Simulation summary

According to DD-PBE0 on HSE06 geometries, an yttrium substitutional on titanium adjacent to an yttrium substitutional on titanium ($\mathrm{Y_{Ti}}$–$\mathrm{Y_{Ti}}$) in anatase (titanium dioxide) (charge -1, spin 1/2, about C1 symmetry, nucleus: Ti with 6 O at 1.84 to 2.05 Å, 2.05 Å from the atom with the most spin) has an isotropic hyperfine parameter a for ⁴⁷Ti of 3.25 MHz, a dipolar hyperfine constant T for ⁴⁷Ti (A∥ = a$_{iso}$ + 2T) of -0.19 MHz, a ⁴⁷Ti QCC of 25.7 MHz and a Voronoi spin population of the atom of -0.026 electrons.